Simulation summary

HSE06 run on PuCl3 [P63/m, #176], +3% (0001) biaxial strain finished: net spin moment = 1.25 μB/atom
LDA run on BaMnSb [P4/nmm, #129] (remark: not the ground state) finished: net spin moment = 1.29 μB/atom